Relaxed structures from a DFT study of La on Hf's site next to Nb on Hf's site in HfO2 (P21/c)

They can include metastable forms, forms that only their symmetry keeps from distorting, and reference structures, such as a clean host or a free molecule. Many lattices were held, and may come from another functional. Learned potentials proposed many of the starting structures, and made any amorphous part.

A supercell with the defect (46 Hf, 1 La, 1 Nb and 96 O atoms, charge -1, net moment 1 μB), relaxed in HSE06:
144
Lattice="-4.2489 10.3633 -5.2169 4.2489 10.3633 5.2169 11.0918 -5.1816 -5.2374" pbc="T T T"
Nb 7.691 5.423 -8.96
O 5.989 6.546 -7.973
O 6.626 3.824 -7.747
O 6.644 9.042 -7.733
O 8.144 6.01 -7.136
O 8.437 0.805 -7.021
O 3.331 6.024 -7.013
O 8.473 11.227 -7.035
Hf 5.092 4.978 -6.778
Hf 5.067 10.157 -6.757
Hf 7.277 2.342 -6.302
Hf 2.189 7.559 -6.31
Hf 7.236 7.599 -6.318
O 9.022 -1.745 -6.051
O -1.163 8.589 -6.093
O 9.042 8.585 -6.076
O 9.002 3.249 -5.997
O 3.92 3.452 -6.036
O 3.92 8.624 -6.04
O 0.626 11.624 -5.358
O 10.839 11.638 -5.354
O 10.865 -3.937 -5.344
O 5.704 1.236 -5.338
O 10.858 1.225 -5.335
O 0.63 6.442 -5.332
O 5.723 6.447 -5.325
O 5.732 11.622 -5.34
O 10.993 6.583 -5.199
O 1.115 9.127 -5.155
O 6.22 3.929 -5.124
O 6.206 9.118 -5.113
O 8.081 6.866 -4.479
O 7.994 1.7 -4.367
O 2.92 6.926 -4.408
O -2.187 12.091 -4.409
O 2.942 12.092 -4.435
O 8.041 12.09 -4.42
Hf 9.742 -2.373 -4.154
Hf -0.466 8.008 -4.16
Hf -0.449 13.192 -4.152
Hf 9.772 13.181 -4.151
Hf 4.648 2.815 -4.148
Hf 9.749 2.768 -4.134
Hf 4.641 7.99 -4.137
Hf 9.781 7.988 -4.147
Hf 4.648 13.173 -4.146
Hf 6.846 0.197 -3.701
Hf 11.991 0.211 -3.716
Hf 1.75 5.413 -3.69
Hf 6.877 5.397 -3.714
Hf 12.018 5.401 -3.683
Hf 1.774 10.58 -3.713
Hf 6.867 10.59 -3.699
Hf 11.991 10.583 -3.712
Hf 6.866 15.757 -3.697
O -1.728 9.475 -3.616
O 8.58 -0.869 -3.424
O 3.483 4.333 -3.428
O 8.603 4.321 -3.449
O 3.514 9.528 -3.436
O 8.578 9.497 -3.443
O 3.48 14.681 -3.424
O 8.564 14.666 -3.425
O 0.329 11.829 -2.782
O 5.3 1.338 -2.734
O 10.417 1.32 -2.726
O 0.161 6.496 -2.715
O 5.305 6.52 -2.729
O 10.411 6.506 -2.705
O 5.306 11.707 -2.727
O 10.405 11.682 -2.747
O 5.295 16.883 -2.73
O 0.769 8.956 -2.602
O 5.784 -1.348 -2.523
O 0.683 3.847 -2.493
O 10.888 3.844 -2.472
O 5.786 3.851 -2.512
O 5.791 9.025 -2.502
O 10.887 9.012 -2.523
O 5.778 14.211 -2.501
O 0.686 14.27 -2.484
O 7.589 0.843 -1.795
O 2.502 0.856 -1.801
O 12.739 6.047 -1.811
O 2.498 6.055 -1.811
O 7.611 6.053 -1.833
O 2.511 11.222 -1.797
O 7.605 11.225 -1.81
O 2.503 16.406 -1.817
Hf 9.327 10.141 -1.552
Hf 4.223 -0.218 -1.54
Hf -0.902 4.96 -1.526
Hf 4.217 4.974 -1.543
Hf 9.335 4.965 -1.539
La -0.947 10.234 -1.484
Hf 4.223 10.151 -1.526
Hf -0.892 15.333 -1.519
Hf 4.233 15.347 -1.534
Hf 1.334 2.374 -1.081
Hf 6.437 2.373 -1.099
Hf 11.553 2.376 -1.09
Hf 11.541 7.549 -1.098
Hf 1.315 7.563 -1.085
Hf 6.439 7.556 -1.095
Hf 6.447 12.749 -1.088
Hf 1.387 12.775 -1.073
Hf 1.334 17.918 -1.089
O 3.052 3.458 -0.827
O 8.158 3.456 -0.827
O 13.262 3.467 -0.815
O 3.054 8.636 -0.813
O 8.161 8.63 -0.83
O 3.081 13.84 -0.799
O 4.878 6.435 -0.121
O 9.966 6.43 -0.119
O 4.895 11.619 -0.117
O 0.24 3.911 0.114
O 5.357 3.93 0.101
O 10.458 3.925 0.113
O 5.359 9.107 0.106
O 10.463 9.098 0.084
O 0.24 14.334 0.11
O 5.376 14.301 0.109
O 0.237 19.466 0.085
O 0.311 9.03 0.231
O 2.095 6.875 0.795
O 7.177 6.912 0.795
O 12.26 6.911 0.785
O 2.174 12.049 0.805
O 7.174 12.106 0.81
O 2.076 17.237 0.784
Hf 3.789 7.983 1.074
Hf 8.897 7.984 1.065
Hf 3.82 13.173 1.095
Hf 6.007 5.399 1.526
Hf 6.015 10.578 1.521
O 2.62 4.314 1.802
O 2.637 9.482 1.823
O 7.744 9.518 1.766
O 2.616 14.663 1.803
O 4.441 6.53 2.496
O 4.458 11.7 2.51
O 4.942 9.031 2.713
Hf 3.37 10.133 3.697
